Compound; Space group; Method; Hole mass (harmonic mean over directions) [m_e]; Shear modulus (Hill average) [GPa]; Young's modulus (Hill average) [GPa]; Poisson's ratio (Hill average); Longitudinal speed of sound in a polycrystal [km/s]; Transverse speed of sound in a polycrystal [km/s]
LaGaSe2; Pmc21; PBEsol; 0.354; 39.14; 97.95; 0.251; 4.305; 2.482